## MnNiAl2 (space group P4/mmm)
r2SCAN results
remark: doubtful
m_L (most magnetic element): 0.013 μ_B

## Fe2Te (space group P-3m1), sheet, 2 layers
r2SCAN+rVV10 results
remark: doubtful
m_L (most magnetic element): 0.071 μ_B

## Co2Cu2Al (space group I4/mmm), (001) surface, 7.1 Å film
r2SCAN results
remark: doubtful
m_L (most magnetic element): 0.060 μ_B

## tetragonal NiAu (space group P4/nmm), (001)-oriented surface, 20.8 Å thick
r2SCAN+rVV10 results
remark: doubtful
m_L (most magnetic element): 0.066 μ_B

## Mn2Pt10AsP (space group I4/mmm)
r2SCAN results
m_L (most magnetic element): 0.023 μ_B
ΔE_mix vs. P4/mmm MnPt5P and P4/mmm MnPt5As: 6.752 meV atom⁻¹
VRH Poisson's ratio: 0.344
v_L (polycrystal): 4.392 km/s
transverse sound velocity v_t of the polycrystalline aggregate: 2.139 km/s
θ_D from elastic constants: 287.1 K

## cubic VCr3Pt12 (space group Im-3m)
r2SCAN results
m_L (most magnetic element): 0.109 μ_B
ΔE_mix vs. Pm-3m VPt3 and Pm-3m CrPt3: -14.62 meV atom⁻¹
VRH Poisson's ratio: 0.310
v_L (polycrystal): 4.628 km/s
transverse sound velocity v_t of the polycrystalline aggregate: 2.429 km/s
θ_D from elastic constants: 329.6 K

## L12 PtNi3
LDA results
m_L (most magnetic element): 0.011 μ_B

## trigonal MnS2 (space group P-3m1)
LDA results
m_L (most magnetic element): -0.004 μ_B

## Ba2CoN2 (space group I4/mmm), (001) surface, 6.3 Å film
r2SCAN results
remark: doubtful
m_L (most magnetic element): 0.105 μ_B